## WSeO6 in P6/mmm
DFT-LDA results
cell volume per atom: 13.6 Å³ per atom

## monoclinic Ge5Si in P2/m, No. 10
DFT (PBEsol) results
cell volume per atom: 22.4 Å³ per atom